First-principles data

crystal; space group; theory; HSE06+SOC band gap indirectness (E_dir − Eg) [eV]
zinc hafnium nitride (ZnHfN2); P3m1; HSE06 with spin-orbit coupling; 0.38